Calculated properties

cubic ordered Rb0.25Na0.75F (space group Pm-3m) was studied in DFT (PBEsol), where its density equals 3.002 g/cm³, its mean distance to the nearest neighbour equals 2.516 Å, its lattice constant a equals 5.032 Å, its mean distance from Na to its 6 nearest neighbours equals 2.516 Å and its mean distance from Rb to its 6 nearest neighbours equals 2.516 Å.